Computed values

We ran r2SCAN on Sc$_2$H$_4$S (space group R-3m) and found that its Fermi-level density of states is 0.007 per eV per atom.
When Ni$_3$Mn$_3$S$_8$ (space group R-3m) is calculated with r2SCAN, the Fermi-level density of states is 0.41 per eV per atom.
We ran r2SCAN on Pd5AuAl (space group P4/mmm) and found that its Fermi-level density of states is 0.45 per eV per atom.
When Sc$_4$Ir$_2$Au (space group R-3m) is calculated with r2SCAN, the Fermi-level density of states is 0.45 per eV per atom.
When Sr$_2$Mg$_4$Zn$_3$Ga (space group P-4m2) is calculated with r2SCAN, the Fermi-level density of states is 0.59 per eV per atom.
When La2Ag4Zn3In (space group P-4m2) is calculated with r2SCAN, the Fermi-level density of states is 0.68 per eV per atom.
When Zn$_3$GaO$_4$ (space group I-42m) is calculated with r2SCAN, the Fermi-level density of states is 0.098 per eV per atom.
We ran r2SCAN on Fe$_3$Co (space group Cmmm) and found that its Fermi-level density of states is 0.42 per eV per atom.
When HfZr$_3$Zn$_2$ (space group P4/mmm) is calculated with r2SCAN, the Fermi-level density of states is 0.79 per eV per atom.
When ScCr$_6$Ge$_6$ (space group Amm2) is calculated with r2SCAN, the Fermi-level density of states is 0.29 per eV per atom.
We ran r2SCAN on YNiPdIn (space group F-43m) and found that its Fermi-level density of states is 0.55 per eV per atom.
We ran r2SCAN+rVV10 on CsLuAgTe3 (space group Cmcm) and found that its Fermi-level density of states is 0.38 per eV per atom.
When Pd6Pt2Sb (space group Immm) is calculated with r2SCAN, the Fermi-level density of states is 1.00 per eV per atom.
We ran r2SCAN on zirconium cobalt zinc boride (Zr₂Co₅ZnB₂) (space group #127) and found that its Fermi-level density of states is 0.24 per eV per atom.
When AgNi(O2)2 (space group P-1) is calculated with r2SCAN+U, the Fermi-level density of states is 0.28 per eV per atom.
We ran r2SCAN on Hf$_3$MnAl$_3$Ge$_2$ (space group P-62m) and found that its Fermi-level density of states is 0.36 per eV per atom.
We ran r2SCAN+rVV10 on Na$_3$Mn$_2$Te$_4$ (space group C2/c) and found that its Fermi-level density of states is 0.10 per eV per atom.
When Hf$_2$PdCu$_3$Al$_2$ (space group P-4m2) is calculated with r2SCAN, the Fermi-level density of states is 0.23 per eV per atom.
When MgAg$_2$Ga (space group P4/mmm) is calculated with r2SCAN, the Fermi-level density of states is 0.25 per eV per atom.
We ran r2SCAN+rVV10 on Ba$_3$N$_2$ (space group P-3m1) and found that its Fermi-level density of states is 0.53 per eV per atom.
We ran r2SCAN on WCrFeAl (space group F-43m) and found that its Fermi-level density of states is 0.48 per eV per atom.
When YSeS (space group P2$_1$/c) is calculated with r2SCAN, the Fermi-level density of states is 0.060 per eV per atom.
We ran r2SCAN on Y$_3$IrC$_4$ (space group C2/m) and found that its Fermi-level density of states is 0.24 per eV per atom.
When Y$_4$N$_3$ (space group Pm-3m) is calculated with r2SCAN, the Fermi-level density of states is 0.36 per eV per atom.